Computed values

We ran r2SCAN+rVV10 on C₁₆H₈Ag₂F₆N₂O₄ (C2/c, No. 15) and found that its formation energy is -0.54 eV/atom.
We ran r2SCAN on Bi3CuS5 (C2/m) and found that its formation energy is -0.36 eV/atom.
We ran r2SCAN on HfRuB₄ (Cmmm, No. 65) and found that its formation energy is -0.61 eV/atom.
When Cs₂Mn₃S₄ (Ibam, No. 72) is calculated with r2SCAN+rVV10, the formation energy is -1.34 eV/atom.
When K₃La₂NdO₆ (C2/m, No. 12) is calculated with r2SCAN, the formation energy is -2.85 eV/atom.
We ran r2SCAN+rVV10 on Fr2ThPo3 (C2/m) and found that its formation energy is -1.15 eV/atom.
When NaPuSnCl₆ (P-31c, No. 163) is calculated with r2SCAN+rVV10, the formation energy is -1.94 eV/atom.
When Na₂LiUO₄ (I4/mmm, No. 139) is calculated with r2SCAN+U, the formation energy is -2.68 eV/atom.
We ran r2SCAN on YPd₇Sb₂ (I4/mmm, No. 139) and found that its formation energy is -0.60 eV/atom.
When Ni6Rh5Cu (Cmmm) is calculated with r2SCAN, the formation energy is 0.03 eV/atom.
We ran r2SCAN on La₂Sc₂In₂O (I4/mmm, No. 139) and found that its formation energy is -1.36 eV/atom.
We ran r2SCAN+rVV10 on Rb₂KNa₃Br₆ (C2/m, No. 12) and found that its formation energy is -1.87 eV/atom.
When Rb₃ZnBr₅ (Pnma, No. 62) is calculated with r2SCAN+rVV10, the formation energy is -1.71 eV/atom.
We ran r2SCAN on Fe3RhAl4 (P4/mmm) and found that its formation energy is -0.43 eV/atom.
We ran r2SCAN on LaRuIr₂Al₄ (R-3m, No. 166) and found that its formation energy is -0.85 eV/atom.
We ran r2SCAN+U on CdCoPuO6 (P-31c) and found that its formation energy is -1.83 eV/atom.